Simulation summary

## zircon (ZrSiO4), phosphorus-on-silicon substitution neighboring a lanthanum-on-zirconium substitution, 0 charge state, C_2v configuration
PBEsol at r2SCAN's lattice results
⟨d(P–O)⟩ over 4 O neighbors of the defect P: 1.544 Å